First-principles data

Compound, Symmetry, Method, "Mean ε2 over 800–2500 nm (interband only, no Drude term)"
CuGa2Ni, #62, r²SCAN, 25
Al5LaNiPd, #44, r²SCAN, 27
Ga3Nb2, #83, r²SCAN, 34
Mg3ZnZr12, #123, r²SCAN, 52
Rh3Ti5, #123, r²SCAN, 43
CuSr, #194, r2SCAN+rVV10, 26
V5Rh4Ir, P4/mmm, r²SCAN, 28
Zr2GaC, R3m, r²SCAN, 25
Fe5Pt4, #139, r²SCAN, 33
AlGa3Ir4La2, #115, r²SCAN, 30
Al2TaZr, #62, r²SCAN, 35
Ag3Ga8La3, #71, r²SCAN, 41
Al2GaTi3, #65, r²SCAN, 25
Hf3NiRhPdAl3, P-6, r²SCAN, 27
As6Hf2Sr3Zr, #12, r²SCAN, 9.8
Y8BTe4S3, R-3m, r2SCAN+rVV10, 13
B4TiZr, #71, r²SCAN, 33
Cr2Ge2Th, #139, r²SCAN, 14
CoPdAu, P4/nmm, r²SCAN, 42
AsLa2P3Pt4, #115, r²SCAN, 29
Dy7Ir2Te2, #44, r²SCAN, 31
Ca3NiAl3Si2, P-62m, r²SCAN, 20
ErWC2, Pnma, r²SCAN, 25
SiTi3, #139, r²SCAN, 46